Calculated properties

Within r2SCAN, the (110) surface of LiBiS2 (Fdd2) is found to have a surface energy of 0.34 J/m2. Within HSE06, Pb₂HfO₆ (Pbcn) is found to have a calculated least direct gap of 2.11 eV.